Calculations on a random distribution of zirconium vacancies in orthorhombic ZrSi in #63 (6.2 defects per 100 lattice sites, i.e. 12% of the Zr sublattice, static lattice, directionally averaged) with r2SCAN + Kubo-Greenwood on PBEsol geometries (remark: not checked against measurements) yield a residual resistivity of 189 μΩ cm and a residual resistivity per defect concentration of 30 μΩ cm per % of sites. With LDA + Kubo-Greenwood on PBEsol geometries, we obtain for randomly placed Al vacancies in Al6Re in Cmcm (6.1 per 100 lattice sites, or 7% of the Al sites, atoms at rest, averaged over directions) (remark: not checked against measurements; the perfect host distorts too; many defects may have changed form on relaxing; not fully relaxed) a residual resistivity of 137 μΩ cm and a residual resistivity per defect concentration of 22 μΩ cm per % of sites.